Calculated properties

| Crystal | Space group | Functional | Volume [Å³ per atom] |
|---|---|---|---|
| IrZnF6 | R-3, No. 148 | MACE-MPA-0 (machine-learned potential) | 14.0 |